| crystal | symmetry | functional | remark | result |
|---|---|---|---|---|
| P6₃mc ZnO(101̄0) with a Pnma YScO₃(110) overlayer | - | r2SCAN+rVV10 | - | separation work 1.62 J m⁻²; minimum distance across the interface d_min 1.96 Å; interface dipole -0.873 eV |
| Fd3̄m ZnRh₂O₄(110) with a F4̄3m ScNiSb(110) overlayer | - | r2SCAN+rVV10 | - | separation work 3.46 J m⁻²; minimum distance across the interface d_min 1.94 Å; interface dipole -0.264 eV |
| Cmcm Sr₃Sn₂O₇(100) with a F4̄3m ZnSe(110) overlayer, fit 2 | - | r2SCAN+rVV10 | - | separation work 0.463 J m⁻²; minimum distance across the interface d_min 1.93 Å; interface dipole 1.65 eV |
| BaBi₄Mg₅ | P3̄m1, trigonal | DFT (r2SCAN) | - | exothermicity of the reaction with Mg(s) 0.00 eV per Mg atom; first-step magnesium uptake by weight of starting material 0.0 % |
| I4/mmm La2O2Te(101) on Cmcm CaSO4(001), fit 2 | - | r2SCAN+rVV10 with HSE06 band edges | - | VBO (La₂O₂Te − CaSO₄) 4.41 eV; CBO (La₂O₂Te − CaSO₄) -1.19 eV |
| Pnma NdRhO₃(100)/P6₃mc ZnO(101̄0) | - | r2SCAN+rVV10 with HSE06 band edges | 4f levels left out | VBO (NdRhO₃ − ZnO) 1.17 eV; CBO (NdRhO₃ − ZnO) 0.911 eV |
| Fd3̄m Si(100) with a Fd3̄m CoCr₂O₄(100) overlayer | - | r2SCAN+rVV10 | - | separation work 2.72 J m⁻²; minimum distance across the interface d_min 1.65 Å; interface dipole 0.318 eV |
| P3̄m1 Ta₂C(011̄1) on top of I4/mmm Bi₂O₂Te(103) | - | r2SCAN+rVV10 with HSE06 band edges | this method failed a lab check: a barrier's change between two metals on one substrate | p-type Schottky barrier 0.676 eV |